DFT (PBEsol) predicts that the (110) surface of AuBi (Fm-3m) (18.6 Å film) has a vacuum work function of 4.5 eV.

HSE12 predicts that a (10$\bar{1}$0) slab of hexagonal Y$_3$PtAl$_3$Si$_2$ (P$\bar{6}$2m) (11.8 Å film) has a vacuum work function of 3.0 eV.

DFT-LDA gives a (0001) slab of rhombohedral Cu$_2$Sn$_3$ (R$\bar{3}$c) (7.9 Å film) a vacuum work function of 4.4 eV.

r2SCAN meta-GGA predicts that the (11-20) surface of HgBiAs (R3m) (4.0 Å film) has a vacuum work function of 4.5 eV.

SCAN+rVV10 predicts that a (001) slab of tetragonal SrMg$_4$Ag$_2$ (P4$_2$/mnm) (4.6 Å film) (remark: doubtful) has a vacuum work function of 3.5 eV.

r2SCAN meta-GGA gives a neutral Cu vacancy defect (VCu) in a sheet of CuAsO$_2$ (32-atom cell) (remark: doubtful) a vacuum work function of 5.1 eV.

DFT (PBEsol) gives the (110) surface of FePd2Zn (P4/mmm) (7.8 Å film) a vacuum work function of 4.7 eV.

HSEsol+SOC gives a (100)-oriented slab of SrAg$_5$In (about 7 Å thick, with Au for the outermost Ag) a vacuum work function of 4.3 eV.

DFT (PBEsol) gives a (100) slab of tetragonal Rh$_2$ZnIn$_2$ (P4/mbm) (13.0 Å film) a vacuum work function of 4.3 eV.

optB88-vdW gives a (100) slab of orthorhombic Sr$_2$Pd$_2$Al (Fdd2) (5.1 Å film) a vacuum work function of 2.9 eV.

TASK predicts that a (100) slab of monoclinic Y$_2$RhSn (P2$_1$/m) (11.6 Å film) has a vacuum work function of 3.4 eV.

DFT (PBEsol) gives a (010) slab of orthorhombic BaSnBi$_2$ (Cmcm) (12.3 Å film) a vacuum work function of 2.9 eV.